Simulation summary

Compound  Space group  Case  Functional  Energy of substitution [eV]
Cu3BiSe4  I-42m  tin incorporated on the bismuth sublattice, site fraction 1/4  r²SCAN  -0.89
MoAl5  P6322  tin incorporated on the aluminum sublattice (site 2 of 3), site fraction 1/30  GGA-PBEsol  0.92